Computed values

When a C atom (in C4H8O; bonded to 2 H and 2 C; one of 2 alike) of reacted butanal (inserted into a surface Si-O bond) on dehydrated a-SiO<sub>2</sub> surface carrying free OH groups (1.4 per nm²) alongside strained, exposed Si atoms (coverage 0.69 per nm²) is calculated with r²SCAN on r²SCAN+rVV10 geometries (remark: one small patch, and a learned potential made the glass; the surface is metastable, as it has a lower form; other products may be lower), the Bader charge on C in the ground state is 0.03 e, the Bader charge of C with the core hole (hole charge included) is -1.06 e, the Bader electrons gained by the adsorbate upon core-hole creation (overestimates the charge transfer) is 0.09 and the spread of the C 1s initial-state shifts across like atoms (highest minus lowest) is 0.11 eV.